Calculated properties

Ruddlesden-Popper-type Sr$_3$Ti$_2$O$_7$ with hafnium substituting for 2 of the titanium atoms in 2 formula units (lowest arrangement found, stress-free, space group Cc, the ideal Ruddlesden-Popper cell's axes a ≤ b, single domain at 0 K and fixed strain) was studied in r2SCAN+rVV10 with PBEsol's Born charges and ε∞ (remark: this method missed its lab check; the cell is polar, so this may be a frozen ferroelectric's response), where its minimum principal static relative permittivity equals 19.6, its intermediate principal static dielectric constant equals 65.3 and its max. principal static k-value equals 90.1.
Within rev-vdW-DF2, atomic F adsorbed on Si-terminated tetragonal MoSi2(112) precovered with 16.9 Si per nm² (1.24 nm² cell) (remark: this method missed its lab check on clean surfaces; the surface itself rearranges; the layer rearranges into a lower form than its reference; the layer has a lower arrangement that the search missed) is found to have an adsorption energy E$_{ads}$ (negative = bound) of -5.70 eV and a change in adsorption energy relative to the clean surface (positive = weaker binding) of -0.08 eV.